Computed values

Q: What does DFT (PBEsol) give for potassium lithium antimonide (KLi₂Sb) (#166)?
A: The density is 2.671 g/cm³, the mean distance to the nearest neighbour is 2.879 Å, the lattice constant a is 4.723 Å, the lattice constant c is 16.87 Å and the mean distance from the Sb site to its 6 nearest neighbours is 2.760 Å.